First-principles data

compound; symmetry; method; volume [Å³ per atom]
tetragonal In2PAs; P-4m2; PBEsol; 27